First-principles data

Compound  Case  Functional  Remark  Longest carbon-oxygen bond length in the adsorbate [Å]
Rh(CH3C(O)CHC(CH2)O)(acac) adsorbed on Si-terminated MnP-type RhSi(011) (axes b < a < c)  acac: acetylacetonate  rev-vdW-DF2  -  1.34
Ru(tmm)(CO)3 adsorbed on Ru(0001) precovered with 7.5 H per nm²  1.59 nm² cell, tmm: trimethylenemethane  rev-vdW-DF2  an adsorbed state may be short-lived  1.21
MoO2(acac)2 adsorbed on Mo(321)  acac: acetylacetonate  rev-vdW-DF2  some starts fell apart, so it may be short-lived  1.41